First-principles data

aqueous cleavage of the Si-Si bond of SiH3-SiH3 (a cluster model of silicon) by water (helped by F⁻), 3 further explicit waters, etchant at 1 mol/L, direct path with no adduct
functional: PBE0-D3(BJ)/SMD//B3LYP-D4
remark: this method missed its lab check; no saddle was found, so a constrained structure stands in for it
Gibbs energy of the first transition state relative to the separated reactants (Si-O forms, Si-Si breaks and H transfer, 25 °C): 109.9 kJ/mol

the aqueous cleavage of the Si-C bond of Si(OH)3-CH2OH (a cluster model of a low-k film, as made or after a plasma) by water, 3 further explicit waters, in pure water, associative path
functional: ωB97M-V/C-PCM//B3LYP-D4
remark: this method missed its lab check; in ωB97M-V/SMD it lies below a neighboring minimum, so is no barrier from that side
Gibbs energy of the first transition state relative to the separated reactants (Si-O forms and 2 H transfers, 25 °C): 88.0 kJ/mol

the aqueous oxidation of the Ge-Si bond of Ge(SiH3)3-SiH3 (a cluster model of SiGe) by HO2⁻, 3 further explicit waters, etchant at 1 mol/L, multistep oxidation
functional: ωB97M-V/SMD//B3LYP-D4
remark: this method missed its lab check; the vibrations don't confirm a saddle
Gibbs energy of the first transition state relative to the separated reactants (Si-O forms, 25 °C): 33.8 kJ/mol

the aqueous cleavage of the Si-O bond of Si(CH3)2(OH)-OSi(OH)3 (a cluster model of a low-k organosilicate) by acid hydrolysis with H3O⁺, 3 further explicit waters, etchant at 1 mol/L, associative path
functional: ωB97M-V/SMD//B3LYP-D4
remark: this method missed its lab check; in ωB97M-V/SMD it lies below a neighboring minimum, so is no barrier from that side; probably too high, as the hydronium must stay beside the bond
Gibbs energy of the first transition state relative to the separated reactants (Si-O forms and H transfer, 25 °C): 83.7 kJ/mol

attack of the F⁻ ion on SiH(SiH3)2–Br (a cluster mimicking halogen-etched silicon) with Si–Br bond cleavage under aqueous conditions, 3 further explicit waters, etchant at 1 mol/L, associative path
functional: PBE0-D3(BJ)/SMD//B3LYP-D4
remark: this method missed its lab check; no saddle was found, so a constrained structure stands in for it
Gibbs energy of the first transition state relative to the separated reactants (Si-F forms, 25 °C): 35.1 kJ/mol
Gibbs energy of the second transition state relative to the separated reactants (Si-Br breaks, 25 °C): -2.8 kJ/mol

aqueous-phase HF attack on a GeH(GeH3)F–H cluster representing germanium with cleavage of the Ge–H bond, 3 further explicit waters, etchant at 1 mol/L, associative path
functional: r2SCAN-D4/SMD//B3LYP-D4
remark: this method missed its lab check; in ωB97M-V/SMD it lies below a neighboring minimum, so is no barrier from that side
Gibbs energy of the first transition state relative to the separated reactants (Ge-F forms and 2 H transfers, 25 °C): 33.0 kJ/mol

reaction of the SiGe oxide model cluster GeF3-OSiH3 with HF and H3O⁺ in water that breaks the Ge–O bond, 3 further explicit waters, etchant at 1 mol/L, its parts already together, associative path
functional: r2SCAN-D4/SMD//B3LYP-D4
remark: this method missed its lab check; no saddle was found, so a constrained structure stands in for it; in ωB97M-V/SMD it lies below a neighboring minimum, so is no barrier from that side
Gibbs energy of the first transition state relative to the separated reactants (Ge-F forms and H transfer, 25 °C): 30.4 kJ/mol

F⁻-mediated splitting of Si(GeH3)F2-GeH3 (SiGe model cluster) at its Si–Ge bond under aqueous conditions, 3 further explicit waters, etchant at 1 mol/L, associative path
functional: ωB97M-V/SMD//B3LYP-D4
remark: this method missed its lab check; no saddle was found, so a constrained structure stands in for it
Gibbs energy of the first transition state relative to the separated reactants (Si-F forms, 25 °C): 31.5 kJ/mol